{"formula": "Al2Au2SeS3", "sg": "Cm, #8", "xc": "DFT-HSE06", "computed band gap [eV]": 3.02}